Calculated properties

orthorhombic TiSnO₄ (space group Cmmm, #65), Ni_Ti defect by r2SCAN, against HSE06's band edges => defect's acceptor level, above the valence-band top 1.42 eV, defect's deepest level, from the nearer band edge 1.68 eV